First-principles data

tetragonal Cu2InAlSe4 in I-4, tetragonal was studied in PBEsol, where its lattice constant a equals 5.663 Å, its lattice constant c equals 11.32 Å, its density equals 5.347 g/cm³ and its mean distance to the nearest neighbour equals 2.423 Å.
rhombohedral SnSiGe2 in R3m, rhombohedral (under biaxial strain of +1% in the (10-10) plane) was studied in PW91, where its density of states within about 0.2 eV of the Fermi level equals 0.044 states/eV per atom.
monoclinic RuCo4Cu in C2/m, monoclinic was studied in PBEsol, where its density of states within about 0.2 eV of the Fermi level equals 1.278 states/eV per atom, its spin polarisation near the Fermi level equals -32.92 % and its largest spin moment on one atom equals 1.518 μB.
Within PBE, tetragonal ZrTiPd2Sn2 in P-4m2, tetragonal (4 GPa) is found to have a lowest optical phonon at the zone centre (negative if imaginary) of 97.15 cm⁻¹.
orthorhombic Al4PAs2Sb in Pmm2, orthorhombic (+2.4% uniaxial deformation along [100]) was studied in GW (G₀W₀@PBE), where its calculated smallest direct gap equals 1.503 eV.
orthorhombic MnCoAl12 in Amm2, orthorhombic was studied in PBE, where its formation energy equals -0.19 eV/atom.
Within PBEsol, tetragonal hafnium oxide in P42/nmc, tetragonal ((001) in-plane biaxial strain of +4.5%, no out-of-plane cell relaxation) is found to have a mean distance to the nearest neighbour of 2.095 Å, a shortest distance from O to its first shell of neighbours of 2.095 Å and a longest distance from O to its first shell of neighbours of 2.697 Å.
In3GaAl4O12 in R3 (at 20 GPa) was studied in PBEsol, where its change in volume equals -8.517 %.